First-principles data

Formula & Case & Functional & Remark & min. Al-O bond distance [Å] & Longest Al–O bond [Å] & Aluminum–bromine bond distance to the adsorbate [Å] \\
\hline
hydroxylated (0001)-oriented α-Al2O3 slab with 5.1 singly coordinated and 5.1 bridging OH groups per nm² & surface Al atom (bonded to 4 O, and to Br of the adsorbate; 1.6 Å below the adsorbate-free surface's top heavy atom) beside reacted HBr (split into Br (on Al) and H (on O)), adsorption density 0.73 nm⁻² & r²SCAN+rVV10 & other products may be lower & 1.74 & 2.01 & 2.47 \\